Computed values

When Cu5Rb3Se5 in Imm2 is calculated with r2SCAN+rVV10, the density is 4.85 g/cm³, the energy above competing phases is 42 meV/atom, the cohesive energy is 3.46 eV/atom and the states at Fermi level is 0.50 per eV per atom. We ran DFT (r2SCAN) on Ir2Os2ThSrB4 in F222 and found that its density is 12.30 g/cm³, its energy above competing phases is 12 meV/atom, its cohesive energy is 6.91 eV/atom and its states at Fermi level is 0.23 per eV per atom. We ran r2SCAN+rVV10 on RhTe3 in P21/c and found that its density is 7.90 g/cm³, its energy above competing phases is 17 meV/atom and its cohesive energy is 3.69 eV/atom. When Al2Sc5LuLa8O24 in P-1 is calculated with DFT (r2SCAN), the density is 6.27 g/cm³, the energy above competing phases is 29 meV/atom and the cohesive energy is 7.03 eV/atom. We ran r2SCAN+U on NiCo2(AsO4)2 in Cmce and found that its density is 5.38 g/cm³ and its energy above competing phases is 3 meV/atom. When Zr2CO in R-3m is calculated with DFT (r2SCAN), the density is 6.90 g/cm³, the energy above competing phases is 27 meV/atom, the cohesive energy is 7.42 eV/atom and the states at Fermi level is 0.26 per eV per atom. When Ni3MnO4 in Pm-3m is calculated with r2SCAN+U, the density is 6.37 g/cm³ and the energy above competing phases is 41 meV/atom. When Cd5LiAs3Se in Ibca is calculated with r2SCAN+rVV10, the density is 5.87 g/cm³, the energy above competing phases is 33 meV/atom and the cohesive energy is 2.38 eV/atom. When Sn3CoTc2Pa3 in P-62m is calculated with DFT (r2SCAN), the density is 11.73 g/cm³, the energy above competing phases is 49 meV/atom, the cohesive energy is 5.50 eV/atom and the states at Fermi level is 0.58 per eV per atom. We ran DFT (r2SCAN) on Al2O3 in Pbam and found that its density is 2.81 g/cm³ and its cohesive energy is 6.38 eV/atom. When Al2O3 (phase not stated) is measured, the density is 3.97 g/cm³ (298 K, fiber) and the cohesive energy is 3076 kJ/mol (298 K, enthalpy of atomisation at 298.15 K). We ran DFT (r2SCAN) on CaZnSi in P63/mmc and found that its density is 3.51 g/cm³, its energy above competing phases is -54 meV/atom, its cohesive energy is 3.27 eV/atom and its states at Fermi level is 0.14 per eV per atom. We ran DFT (r2SCAN) on AuPt2O6 in P42/mnm and found that its density is 11.21 g/cm³, its energy above competing phases is 126 meV/atom, its cohesive energy is 3.83 eV/atom and its states at Fermi level is 0.39 per eV per atom. When Al4NiNdGe2 in R-3m is calculated with DFT (r2SCAN), the density is 4.97 g/cm³, the energy above competing phases is -34 meV/atom and the states at Fermi level is 0.17 per eV per atom. When ZnHg2Te2Se in Imm2 is calculated with DFT (r2SCAN), the density is 7.19 g/cm³, the energy above competing phases is 71 meV/atom and the cohesive energy is 1.92 eV/atom. We ran r2SCAN+rVV10 on Ti3RuRh2SiP2 in Amm2 and found that its density is 7.23 g/cm³, its energy above competing phases is 26 meV/atom, its cohesive energy is 6.14 eV/atom and its states at Fermi level is 0.69 per eV per atom. We ran r2SCAN+U on In2Ni2O7 in Fd-3m and found that its density is 6.90 g/cm³ and its energy above competing phases is 44 meV/atom. We ran DFT (r2SCAN) on AlTiOs2 in P63/mmc and found that its density is 12.08 g/cm³, its energy above competing phases is 370 meV/atom, its cohesive energy is 6.42 eV/atom and its states at Fermi level is 0.78 per eV per atom. We ran DFT (r2SCAN) on Bi2RuCa6 in P21/c and found that its density is 4.23 g/cm³, its energy above competing phases is 181 meV/atom, its cohesive energy is 3.04 eV/atom and its states at Fermi level is 0.11 per eV per atom. We ran DFT (r2SCAN) on Be3Al2Si6O18 in P6/mcc and found that its density is 2.63 g/cm³, its energy above competing phases is -5 meV/atom and its cohesive energy is 6.44 eV/atom. In experiments on it, the density is 2.69 g/cm³ (beryl, emerald). We ran DFT (r2SCAN) on Ga2Mg2O5 in C2/m and found that its density is 4.93 g/cm³, its energy above competing phases is 46 meV/atom and its cohesive energy is 5.06 eV/atom. When MgIr2Sn2 in Pmmn is calculated with DFT (r2SCAN), the density is 11.43 g/cm³, the energy above competing phases is 2 meV/atom, the cohesive energy is 4.84 eV/atom and the states at Fermi level is 0.407 per eV per atom. We ran DFT (r2SCAN) on Al4RuMo2B2 in Cmmm and found that its density is 6.34 g/cm³, its energy above competing phases is 8 meV/atom, its cohesive energy is 5.49 eV/atom and its states at Fermi level is 0.19 per eV per atom. When AgGaTeS in Pna21 is calculated with DFT (r2SCAN), the density is 5.44 g/cm³, the energy above competing phases is 37 meV/atom and the cohesive energy is 3.18 eV/atom. We ran DFT (r2SCAN) on Au3K2 in Immm and found that its density is 8.22 g/cm³, its energy above competing phases is -32 meV/atom, its cohesive energy is 2.76 eV/atom and its states at Fermi level is 0.21 per eV per atom. When Dy2PS in R-3m is calculated with DFT (r2SCAN), the density is 7.37 g/cm³, the energy above competing phases is -6 meV/atom and the states at Fermi level is 0.30 per eV per atom. We ran r2SCAN+rVV10 on InRuCoZr in F-43m and found that its density is 9.49 g/cm³, its energy above competing phases is 60 meV/atom, its cohesive energy is 5.43 eV/atom and its states at Fermi level is 0.12 per eV per atom. When Nb2MoO3 in P4/mmm is calculated with r2SCAN+U, the density is 7.37 g/cm³, the energy above competing phases is 285 meV/atom and the states at Fermi level is 0.28 per eV per atom. We ran r2SCAN+U on Ca8Cr3RhV4O24 in P-1 and found that its density is 4.52 g/cm³, its energy above competing phases is 60 meV/atom and its states at Fermi level is 0.06 per eV per atom. We ran DFT (r2SCAN) on Bi3LuO6 in Pc and found that its density is 9.57 g/cm³ and its cohesive energy is 4.70 eV/atom. We ran r2SCAN+rVV10 on Sc8Sb7Te in Fm-3m and found that its density is 5.53 g/cm³, its energy above competing phases is 0 meV/atom, its cohesive energy is 4.66 eV/atom and its states at Fermi level is 0.22 per eV per atom. We ran DFT (r2SCAN) on Fe4Ba3Li2As6 in C2/m and found that its density is 5.46 g/cm³, its energy above competing phases is -33 meV/atom and its cohesive energy is 3.84 eV/atom. We ran DFT (r2SCAN) on Pt6MgLi in Fm-3m and found that its density is 16.91 g/cm³, its energy above competing phases is 19 meV/atom, its cohesive energy is 5.19 eV/atom and its states at Fermi level is 0.73 per eV per atom.